DFT results

Q: What does r²SCAN on r²SCAN+rVV10 geometries give for reacted GaMe3 (split into CH3Ga (on W) and 2 × CH3 (on W)) on bare W(110) (coverage 0.88 per nm²) (remark: other products may be lower)?
A: The Φ (with adsorbate) is 4.21 eV.

Task: estimate the r²SCAN on r²SCAN+rVV10 geometries result for intact adsorbed acetic acid on (111) surface of iridium with 25% of its fcc hollows occupied by oxygen in a 2×2 superstructure (coverage 0.98 × 10¹⁴ cm⁻²) (remark: at best metastable, as a reacted form is lower).
Answer: Φ (with adsorbate) 4.73 eV

Task: estimate the r²SCAN on r²SCAN+rVV10 geometries result for intact adsorbed tricarbonyl(2,3-dimethylbutadiene)ruthenium on bare Ru(0001) (coverage 0.99 per nm²) (remark: at best metastable, as a reacted form is lower).
Answer: Φ (with adsorbate) 4.10 eV

Task: estimate the r²SCAN on r²SCAN+rVV10 geometries result for intact adsorbed Zr(NMe2)4 on bare Mo(110) surface (coverage 0.89 × 10¹⁴ cm⁻²).
Answer: Φ (with adsorbate) 3.00 eV

Task: estimate the r²SCAN on r²SCAN+rVV10 geometries result for intact adsorbed NF3 on bare TiN(100) (coverage 0.86 per nm²) (remark: at best metastable, as a reacted form is lower).
Answer: Φ (with adsorbate) 2.74 eV

Q: What does r²SCAN on r²SCAN+rVV10 geometries give for intact adsorbed EtCOOH on pristine NiAl(110) (coverage 1.08 × 10¹⁴ cm⁻²)?
A: The Φ (with adsorbate) is 3.60 eV.

Task: estimate the r²SCAN on r²SCAN+rVV10 geometries result for intact adsorbed NbCl5 on bare Rh(111) (coverage 1.01 per nm²) (remark: at best metastable, as a reacted form is lower).
Answer: Φ (with adsorbate) 5.63 eV

Task: estimate the r²SCAN on r²SCAN+rVV10 geometries result for intact adsorbed AlCl3 on pristine (010) facet of Pnma NiSi (smallest lattice constant b) (coverage 0.89 × 10¹⁴ cm⁻²) (remark: the thin slab distorts; the surface is metastable, as it has a lower form).
Answer: Φ (with adsorbate) 5.27 eV

Q: What does r²SCAN on r²SCAN+rVV10 geometries give for intact adsorbed IF5 on bare Cu(111) surface (coverage 1.14 × 10¹⁴ cm⁻²) (remark: partly dissociated, with a bond stretched by over 18%)?
A: The Φ (with adsorbate) is 5.23 eV.

Q: What does r²SCAN on r²SCAN+rVV10 geometries give for intact adsorbed NO on pristine RuAl(110) (coverage 1.00 × 10¹⁴ cm⁻²) (remark: at best metastable, as a reacted form is lower)?
A: The Φ (with adsorbate) is 4.84 eV.

Q: What does r²SCAN on r²SCAN+rVV10 geometries give for reacted SiHCl3 (split into Cl2HSi (on Si and Ti) and Cl (on Ti)) on clean (001) face of TiSi$_2$ in the C54 structure (coverage 0.64 × 10¹⁴ cm⁻²) (remark: the thin slab distorts; the surface is metastable, as it has a lower form; other products may be lower)?
A: The Φ (with adsorbate) is 4.02 eV.

Q: What does r²SCAN on r²SCAN+rVV10 geometries give for reacted thiophene (rearranged) on bare Co(0001) surface (coverage 1.19 × 10¹⁴ cm⁻²) (remark: other products may be lower)?
A: The Φ (with adsorbate) is 4.12 eV.